First-principles data

Crystal  Symmetry  Case  Functional  Remark  Energy of substitution [eV]
Pd5YCaSi2  P4/mmm  Sc replacing Y, 1/4 substitution  HSE06  doubtful: it includes the strain energy of another functional's geometry  0.7
Pt12PdIn3  P4/mmm  Ge substituting for In (site 1 of 2), 1 in 6  r2SCAN  -  0.9